TiRhCu (C2/c) by HSE06 => density of states within about 0.2 eV of the Fermi energy 0.301 states/eV per atom, G_Hill 52.51 GPa, aggregate Young's modulus Y (VRH) 144.1 GPa, ν_VRH 0.372, v_L (polycrystal) 5.481 km s⁻¹, shear sound speed (polycrystalline) 2.475 km s⁻¹
fluorite CaF2, -2% uniaxial strain along [110] by SevenNet-l3i5 (machine-learned potential) => strain energy per atom 1.506 meV/atom, uniaxial stress σ (positive in tension) -1.736 GPa
TiVRhPt (Pmmm) by LDA => density of states within about 0.4 eV of the Fermi energy 1.119 states/eV per atom, ω_max(Γ) of the simulation cell 300.2 cm⁻¹
BaCa2LaNi (P4/mmm) by HSE06 (remark: doubtful: it includes the strain energy of another functional's geometry) => formation enthalpy -0.08 eV per atom
Mo3TiC4 (Cmmm) by PBEsol => Debye characteristic temperature from elastic data 772.6 K
FePt2Ni (P4/mmm), -0.75% uniaxial strain along [001] by LDA => density of states within about 0.2 eV of the Fermi energy 1.034 states/eV per atom, Fermi velocity averaged over the Fermi surface 2.865 10⁵ m/s, spin polarization near E_F -55.40 %, largest on-site spin moment 3.059 μ_B
OCl2 (I41/amd) by HSE06+D3(BJ) => computed E_g^dir 3.087 eV
Cs5K3S2Se2 (Cm), +2.4% uniaxial strain along [100] by PBEsol => computed E_g^dir 2.063 eV
LuSc3B8 (P6/mmm) by r2SCAN+SOC => computed VBM–CBM gap 0.00 eV
Hf4TaW3Si4 (I-42m), -2.25% biaxial strain in the (001) plane by MACE-MPA-0 (machine-learned potential) => atomic volume 16.6 Å3/atom
LiLuS2 (I41/amd) by HSE06 => formation enthalpy -2.00 eV per atom
Sn4SSeTe2 (R3m), on the lattice of Pb4SSeTe2 by MACE-MPA-0 (machine-learned potential) => lowest zone-center optical phonon frequency (negative if imaginary) 27.50 cm⁻¹